DFT results

compound; symmetry; system; functional; result
orthorhombic Mg3ZnO4; Pmmm; under 8 GPa pressure; r2SCAN meta-GGA; "first-shell Mg bond distance (max.) 2.082 Å; volume strain ε_V -4.083 %"
ReRh2; Cmcm; -; vdW-DF-cx; atomic volume 13.8 Å^3/atom
tetragonal Au2InGaSe4; I-4; -; r2SCAN meta-GGA; atomic volume 26.1 Å^3/atom
2H-tungsten(IV) sulfide; -; +0.75% (0001) biaxial strain; vdW-DF3-opt2; "energy difference ΔE with respect to the unstrained lattice 1.573 meV per atom; avg. in-plane stress (+ = tension) 2.153 GPa"